First-principles data

Crystal & Case & Functional & Remark & Largest free energy barrier at 25 °C measured from the reactants or any preceding minimum [kJ/mol] & log10 of the Eyring rate constant per bond (s⁻¹) at 25 °C and 1 M etchant \\
\hline
aqueous Si–N bond cleavage in Si(NH$_{2}$)$_{3}$-NHSiH$_{3}$ (Si3N4 cluster model) by H2O with the assistance of H$_{3}$PO$_{4}$ & with 3 extra explicit water molecules and 1 M etchant, via an associative route & PBE0-D3(BJ)/SMD//B3LYP-D4 & this method missed its lab check; probably overstates the barrier, as another protonated group would leave first; a lower path may exist; ωB97M-V's Si-N barriers are far below those from measured etch rates & 37.0 & 6.3 \\